Calculated properties

Task: estimate the r2SCAN meta-GGA result for Bi₂UO₆ (space group P3̄m1, trigonal).
Answer: magnetic moment 0.00 μB per atom

Task: estimate the r2SCAN meta-GGA result for Sr₂MgO₂Cl₂ (space group I4/mmm, tetragonal).
Answer: magnetic moment 0.00 μB per atom

Q: What does r2SCAN meta-GGA give for ZrSn₂O₆ (space group P4₂/mnm, tetragonal)?
A: The magnetic moment is 0.00 μB per atom.

Task: estimate the r2SCAN+rVV10 result for pyrochlore Cd₂Ta₂O₇.
Answer: magnetic moment 0.00 μB per atom

Task: estimate the r2SCAN+rVV10 result for MnClF (space group Pmmn, orthorhombic).
Answer: magnetic moment 0.00 μB per atom

Q: What does r2SCAN meta-GGA give for Ni12Sn3Te2 (space group I-4m2)?
A: The magnetic moment is 0.00 μB per atom.

Task: estimate the r2SCAN meta-GGA result for K₂Na₈Ba₂O₇ (space group P3̄m1, trigonal).
Answer: magnetic moment 0.00 μB per atom

Task: estimate the r2SCAN meta-GGA result for CsAu₂Sn₂ (space group C2/m, monoclinic).
Answer: magnetic moment 0.00 μB per atom

Q: What does r2SCAN+rVV10 give for Cs₃As₂Cl₉ (space group P3̄m1, trigonal)?
A: The magnetic moment is 0.00 μB per atom.

Task: estimate the r2SCAN meta-GGA result for RaBaO2 (space group P4/mmm).
Answer: magnetic moment 0.00 μB per atom

Q: What does r2SCAN+rVV10 give for KLaPt4 (space group P63mc)?
A: The magnetic moment is 0.00 μB per atom.

Task: estimate the DFT (PBE) result for KCaAl₆Si₂ (space group P4/mmm, tetragonal).
Answer: magnetic moment 0.00 μB per atom

Task: estimate the DFT-LDA result for β-Y₂Si₂O₇.
Answer: magnetic moment 0.00 μB per atom

Task: estimate the r2SCAN meta-GGA result for Ba₂BiNbO₆ (space group Fm3̄m, cubic).
Answer: magnetic moment 0.00 μB per atom

Q: What does r2SCAN meta-GGA give for chalcopyrite LiAlTe₂?
A: The magnetic moment is 0.00 μB per atom.

Task: estimate the r2SCAN meta-GGA result for CaThTe₃ (space group C2/m, monoclinic).
Answer: magnetic moment 0.00 μB per atom

Task: estimate the r2SCAN meta-GGA result for AcRh₂B₂ (space group Fddd, orthorhombic).
Answer: magnetic moment 0.00 μB per atom

Task: estimate the r2SCAN+rVV10 result for AgGeIO6 (space group P312).
Answer: magnetic moment 0.00 μB per atom

Task: estimate the r2SCAN meta-GGA result for Na₂Sn₂O₃ (space group Pmc2₁, orthorhombic).
Answer: magnetic moment 0.00 μB per atom

Q: What does r2SCAN meta-GGA give for SrPrAl₄ (space group F4̄3m, cubic) (remark: 4f moments left out)?
A: The magnetic moment is 0.00 μB per atom.

Q: What does r2SCAN meta-GGA give for NpHg₂Cd₂ (space group R3̄m, rhombohedral)?
A: The magnetic moment is 0.00 μB per atom.

Task: estimate the r2SCAN+rVV10 result for CaAuBi (space group P4/nmm, tetragonal).
Answer: magnetic moment 0.00 μB per atom

Q: What does DFT (PBEsol) give for Co5Ni3Si4 (space group Pm)?
A: The magnetic moment is 0.00 μB per atom.

Task: estimate the HSE06 hybrid DFT result for Cu₄AuSc₅O₁₀ (space group R3̄m, rhombohedral).
Answer: magnetic moment 0.00 μB per atom